Simulation summary

With r²SCAN+rVV10, we obtain for the (100) surface of SrPd2Ge2 (I4/mmm) (6.6 Å film) a WF of 3.7 eV.